When calcium on the palladium site (CaPd) (site 2 of 2) in D022 TaPd3 (on 1 of 27 sublattice sites) is calculated with DFT (r2SCAN), the lattice parameter a is 3.903 Å, the c is 8.126 Å, the average distance from the impurity site to the 12 nearest atoms is 2.870 Å and the per-atom volume change ΔV/V0 is 1.924 %.

When ordered Ga0.8Al0.2P0.2Sb0.8 (space group R3m) is calculated with DFT (r2SCAN), the lattice parameter a is 4.257 Å, the c is 52.01 Å, the calculated density is 5.029 g/cm^3, the average distance from each atom to its closest neighbor is 2.566 Å and the minimum distance between any two atoms is 2.369 Å.

When TaRuSi (space group Pnma) is calculated with DFT (r2SCAN), the lattice parameter a is 6.298 Å, the b-axis lattice constant is 3.839 Å and the c is 7.243 Å.

When niobium on the tungsten site (NbW) in Co2WSi3 (space group P-4m2) (on 1 of 4 sublattice sites) is calculated with DFT (r2SCAN), the lattice parameter a is 3.843 Å, the c is 5.482 Å, the average distance from the impurity site to the 4 nearest atoms is 2.383 Å and the per-atom volume change ΔV/V0 is 0.754 %.

We ran DFT-PBEsol on RuNiCu2 (space group R3m) and found that its lattice parameter a is 2.569 Å, its c is 24.73 Å, its calculated density is 10.11 g/cm^3, its average distance from each atom to its closest neighbor is 2.504 Å and its minimum distance between any two atoms is 2.498 Å.

We ran DFT-PBEsol on Ti5Ru6Zn (space group C2/m) and found that its lattice parameter a is 7.451 Å, its b-axis lattice constant is 12.80 Å and its c is 4.290 Å.

We ran r2SCAN+rVV10 on ordered Sn0.25Ge0.75S0.5Se0.5 (space group Cm) and found that its lattice parameter a is 8.955 Å, its b-axis lattice constant is 7.604 Å and its c is 11.02 Å.

When Ru substituting for Ir (site 1 of 3) in La2Ir4InGa3 (space group P-4m2) (12.5% Ru) is calculated with DFT (r2SCAN), the lattice parameter a is 4.356 Å, the c is 10.37 Å, the average distance from the impurity site to the 4 nearest atoms is 2.476 Å and the per-atom volume change ΔV/V0 is 0.185 %.